DFT results

1. Ga2NP (#156), substitutional Mg on the Ga site (next to 1 N), on 1 of 18 sublattice sites: PBEsol lattice constant a 3.478 Å, lattice constant c 5.913 Å, mean distance from the doped site to its nearest neighbour 1.978 Å, change in volume per atom -0.168 %
2. thallium monoselenide (101) surface (#140), 5.2 Å thick film: PET-OMAD-S (machine-learned potential) surface energy 0.3 J/m²
3. SnSiO4 (C2221), N substituting for O (site 1 of 2), 1 in 16: PBE (remark: doubtful) largest spin moment on one atom 0.549 μB
4. ordered Sn0.5Si0.25Ge0.25O2 (#47): WC hole mass (harmonic mean over directions) 1.694 m_e
5. GaTeCl (#58), two-dimensional structure, 3L: PBE+D3(BJ) calculated smallest direct gap 2.234 eV
6. rock-salt hafnium nitride (001) surface (#225), 11.2 Å thick film: PET-OMat-S (machine-learned potential) surface energy 1.2 J/m²
7. ordered SnS1.5Se0.5 (#8), two-dimensional structure, 4L: PBE+D3(BJ) (remark: doubtful: the cell may not be fully relaxed) hole mass (harmonic mean over directions) 0.474 m_e
8. GeSc2SeTe3 (Imm2), neutral Se vacancy, 35-atom cell: PBEsol (remark: doubtful: the moment doesn't fit the electron count, so bands are partly filled on this k-mesh) calculated widest gap near the Fermi level 0.313 eV, calculated gap between filled and empty levels 0.000 eV
9. Hf2CN (P-3m1), (10-10) surface, 11.0 Å film: PBEsol surface energy 2.8 J/m²
10. Si2GeN4 (#11): HSE06@PBE calculated widest gap near the Fermi level 5.002 eV, calculated gap between filled and empty levels 5.002 eV
11. ThSi2-type BaGe2 (I41/amd): PBEsol density of states within about 0.2 eV of the Fermi level 0.372 states/eV per atom
12. LiC6 (10-10) surface (#191), 7.5 Å thick film: PBE density of states within about 0.2 eV of the Fermi level 0.302 states/eV per atom
13. ordered CuAl0.5Ga0.5S2 (#82): PBEsol (remark: doubtful) mean electronic relative permittivity 7.817, long-wavelength refractive index (mean over directions) 2.796
14. Ni2CuZn3 (#123): PBEsol (remark: without LO-TO splitting) highest zone-center phonon 261 cm⁻¹
15. Sc3In3GaN7 (#8), neutral In vacancy defect (site 1 of 3), simulation box of 42 atoms: rSCAN (remark: doubtful: the moment doesn't fit the electron count, so bands are partly filled on this k-mesh) net spin moment of the cell 2.006 μB, largest spin moment on one atom 0.270 μB
16. theta-aluminum oxide, substitutional N on the O site (site 2 of 3), 16.7% N-doped: PBEsol net spin moment of the cell 1 μB, largest spin moment on one atom 0.520 μB
17. zinc oxide (#160), neutral Zn vacancy defect, biaxially strained by +1% in the (111) plane, supercell of 32 atoms, oxygen-rich: PBE formation energy 2.4 eV
18. Sn3Si4Ge7 (#160): PET-OMat-S (machine-learned potential) elastic constant C44 32.39 GPa, Poisson's ratio (Hill average) 0.238, Vickers hardness (empirical estimate) 5.300 GPa
19. Y2Sc4AlGaN8 (P1): r2SCAN volume 12 Å³ per atom
20. ScAlSb2 (#160), substitutional Zr on the Sc site, on 1 of 7 sublattice sites: PBE lattice constant a 4.455 Å, lattice constant c 23.11 Å, mean distance from the doped site to its 4 nearest neighbours 2.825 Å, change in volume per atom -0.190 %
21. GaAlO3 (R3): PBEsol formation energy -2.4 eV per atom
22. In4PAs3 (R3m), neutral P vacancy, 32-atom cell, from the pure elements: PET-OMat-S (machine-learned potential) formation energy 2.1 eV
23. SnSi2CGe2 (#156), substitutional B on the C site, on 1 of 4 sublattice sites: r2SCAN+D3(BJ) calculated gap between filled and empty levels 0.000 eV
24. rock-salt niobium monocarbide (110) surface, 6.3 Å thick film: r2SCAN (remark: doubtful) density of states within about 0.2 eV of the Fermi level 0.421 states/eV per atom